DFT results

With GGA-PBEsol, we obtain for ordered Si0.25Ge0.75O2 (C2, #5) a mean atomic volume of 15 A^3/atom.